DFT results

* K2NiF4-type Rb2MgF4 (I4/mmm, #139), Au dopant on a Mg site (Au(Mg)), 1 out of 5: HSE06@PBE calculated widest gap near the Fermi level 2.564 eV, calculated gap between filled and empty levels 2.464 eV, net spin moment of the cell 1 μB, largest spin moment on one atom 0.620 μB
* WMoSe3Te (P3m1), neutral W vacancy, 24-atom cell: PBE+D3(BJ) mean outward shift of the defect site's first shell of neighbours -0.006 Å, largest shift of a host atom 0.079 Å